DFT results

According to r2SCAN + T-matrix, the B interstitial (B_i) in wurtzite GaN (P63mc) (q = +3) (remark: not checked against measurements; the defect's scattering is probably a little low; a weak resonance can come from the cell's size) has a phonon-scattering resonance frequency f_res of 2.3 THz.
At the r2SCAN+rVV10 level, Mg/Ta co-substituted wurtzite AlN with cation-site fractions of 25% Mg and 12.5% Ta ((0001)-oriented film at +3% epitaxial strain, biaxial, one Al30Mg12Ta6N48 special quasirandom structure, uniform switching through the hexagonal layered (h-BN-type) phase) (remark: not checked against measurements) shows a polarization switching barrier of 49.9 meV per formula unit, an energy difference between the reversed and initial states at fixed dopant positions of -1.4 meV per formula unit and a half the switched polarization along c of 102.1 μC/cm2.